Crystal; Symmetry; Case; Method; Energy of substitution [eV]
Au₂Sr₃; R-3; Ga-for-Au substitution, 1 in 12; HSE06; 0.99